BaSrLu2Se6 [Cm] was studied in DFT-r2SCAN, where its calculated bandgap energy equals 2.24 eV. Nb11Os [Immm, No. 71] was studied in optPBE-vdW, where its V/N equals 17.7 A^3/atom. Within rMS-RPBEl, ordered SnSe1.5Te0.5 [P-6m2, No. 187] (remark: doubtful: it includes the strain energy of another functional's geometry) is found to have an enthalpy of formation of -0.01 eV atom⁻¹. CrGe2 [I4/mmm, No. 139] (in the unit cell of CrSi2) was studied in DFT (LDA), where its density of states within about 0.2 eV of the Fermi energy equals 0.145 states/eV per atom. Within DFT-PBEsol, TaW5 [Cmmm, No. 65] is found to have a B0 of 305 GPa. manganese disilicide [P4/mmm, No. 123] was studied in DFT-PBEsol, where its density of states within about 0.2 eV of the Fermi energy equals 0.772 states/eV per atom, its average band velocity magnitude at EF equals 2.478 10⁵ m/s, its spin polarization P close to the Fermi level equals -33.55 %, its Hill shear modulus equals 102.5 GPa, its VRH Young's modulus equals 260.0 GPa and its elastic modulus C11 equals 261.6 GPa. Within GW (G0W0 from r²SCAN), stannite Cu2HgSiTe4 [I-42m, No. 121] (+1.6% strain along [100], no Poisson relaxation) is found to have a calculated minimum vertical band gap of 0.441 eV. InGa6P7 [R3m] (+1% biaxial strain in the (0001) plane) was studied in DSH+SOC, where its calculated bandgap energy equals 2.00 eV. HfWCS [P-6m2] was studied in PBEsol+SOC (remark: doubtful: it includes the strain energy of another functional's geometry), where its enthalpy of formation equals -0.72 eV atom⁻¹. zinc hexafluorostannate [P312, No. 149] was studied in vdW-DF2, where its elastic modulus C13 equals 39.87 GPa, its elastic modulus C33 equals 102.8 GPa, its elastic modulus C44 equals 36.47 GPa, its νH equals 0.278, its polycrystalline longitudinal sound velocity equals 4.313 km s⁻¹ and its transverse sound velocity vt of the polycrystalline aggregate equals 2.391 km s⁻¹. Within DFT-HSE06, ScCuTe2 [P-421m] is found to have a min. optical phonon freq. at Γ (imag. as negative) of 49.56 cm⁻¹. Within DFT-HSE06, SiSSe [Cc, No. 9] is found to have a V/N of 24.7 A^3/atom. P2S [P21/m, No. 11] was studied in r²SCAN+D3(BJ), where its ρ equals 2.674 g/cm³, its average nearest-neighbor distance ⟨dNN⟩ equals 2.182 Å, its a equals 5.240 Å, its unit cell dimension b equals 3.247 Å, its cell length c equals 7.218 Å and its conventional-cell β equals 108.1 °. AgZnVO4 [I-4, No. 82] (under biaxial strain of +0.8% in the (100) plane) was studied in DFT-PBEsol (remark: without LO-TO splitting), where its maximum zone-center phonon frequency (no LO-TO splitting) equals 826 cm⁻¹. Within rev-vdW-DF2+U, Fe2P2O7 [C2/m] is found to have a magnetization M of 0.73 μ_B/atom. Within DFT-r2SCAN, Nb8AgPd3 [C2/m, No. 12] is found to have a mean Pd–neighbor distance (12 nearest neighbors) of 2.890 Å and a mean Ag–neighbor distance (12 nearest neighbors) of 2.898 Å.